{"compound": "RhCo", "space_group": "No. 187", "system": "(11-20) in-plane biaxial strain of +0.5%", "method": "GGA-PBE", "DOS at the Fermi level [states/eV per atom]": 1.013, "average band velocity magnitude at E_F [10⁵ m/s]": 3.773, "degree of spin polarisation around E_F [%]": -31.42, "largest on-site spin moment [μ_B]": 1.966, "strain-induced change in total energy [meV atom⁻¹]": 0.827, "mean biaxial stress (tension positive) [GPa]": 2.163}
{"compound": "PtBi4", "space_group": "No. 125", "system": "[110]–[001] shear strain: +3.6%", "method": "GGA-PBE", "remark": "doubtful", "DOS at the Fermi level [states/eV per atom]": 0.464}
{"compound": "InBSbAs", "space_group": "No. 160", "method": "r²SCAN", "DOS at the Fermi level [states/eV per atom]": 0.301}
{"compound": "HgPb2Sn", "space_group": "No. 8", "system": "4.5 GPa", "method": "r²SCAN", "DOS at the Fermi level [states/eV per atom]": 0.457, "average band velocity magnitude at E_F [10⁵ m/s]": 11.07}